Calculated properties

HSE06@PBE gives orthorhombic lithium gallium disulfide(100) (9.8 Å film) an ionisation energy of 6.8 eV. DFT (PBE) predicts that the neutral point defect Li<sub>i</sub> in ordered Si<sub>0.5</sub>Ge<sub>0.25</sub>Sn<sub>0.25</sub> (space group P-4m2) (32-atom cell) has a calculated max. energy gap near E<sub>F</sub> of 0.212 eV and a calculated occupied-unoccupied gap of 0.000 eV.